r²SCAN+U gives CaMn2SnO6 in R3, no. 146 a highest phonon frequency of 625 cm-1, a highest longitudinal phonon frequency at gamma of 612 cm-1, a mean phonon frequency of 351 cm-1, a Debye temperature of the mean phonon frequency of 673 K, a widest phonon gap of 27 cm-1 and a zero point energy of 65.2 meV/atom.
r²SCAN and r²SCAN+rVV10 gives K2C4O2S2·2H2O in P2_1/c, no. 14 a highest polar longitudinal frequency of 3665 cm-1.
HSE06+SOC gives mobile holes (h⁺) in Sn4GeSe5 in I4, no. 79 a Seebeck coefficient at 600 K (doping 1e+18 per cm³) of 100 μV/K, a Seebeck coefficient at 600 K (doping 1e+19 per cm³) of 311 μV/K, a Seebeck coefficient at 600 K (doping 1e+20 per cm³) of 172 μV/K and a Seebeck coefficient at 600 K (doping 1e+21 per cm³) of 72 μV/K.
HSE06 hybrid DFT predicts that Zr3GeO8 in I-42m has an electronic permittivity of 4.49, a refractive index of 2.12, a birefringence of 0.073, a reflectance below the gap of 0.129 and an electronic polarisability of 16.9 Å³ per formula unit.
r²SCAN+SOC gives holes in CdAl4Sb4S in R3m (remark: The undoped crystal's own electrons and holes change the coefficient by 10 μV/K or more up to 10¹⁸ per cm³ at 900 K, and the second set's often at heavier doping and lower temperature too. Those values hang on the gap, and on giving electrons and holes the same relaxation time. r2SCAN usually makes a gap too narrow. HSE06 gives these bands a gap of 1.14 eV) a highest power factor over relaxation time (with a coefficient of at least 100 microvolt per K, 300 K) of 2.5 ×10¹⁰ W/(m K² s), a highest power factor over relaxation time (with a coefficient of at least 100 microvolt per K, 600 K) of 5.1 ×10¹⁰ W/(m K² s) and a highest power factor over relaxation time (with a coefficient of at least 100 microvolt per K, 900 K) of 17 ×10¹⁰ W/(m K² s).
r2SCAN meta-GGA gives alpha-NaNH2 in Fddd, no. 70 an energy of formation of -0.4 eV per atom. Experiment gives it a formation enthalpy of -28.4 kcal/mol (298 K).
r2SCAN meta-GGA predicts that Y2ZnTiO6 in R3, no. 146 has a mean on site force constant (Y) of 226 N/m, a mean on site force constant (Zn) of 137 N/m, a mean on site force constant (Ti) of 366 N/m and a mean on site force constant (O) of 184 N/m.
r²SCAN+SOC predicts that holes in Mg4HgS5 in R3m has a Seebeck coefficient at 600 K (doping 1e+18 per cm³) of 626 μV/K, a Seebeck coefficient at 600 K (doping 1e+19 per cm³) of 427 μV/K, a Seebeck coefficient at 600 K (doping 1e+20 per cm³) of 229 μV/K and a Seebeck coefficient at 600 K (doping 1e+21 per cm³) of 50 μV/K.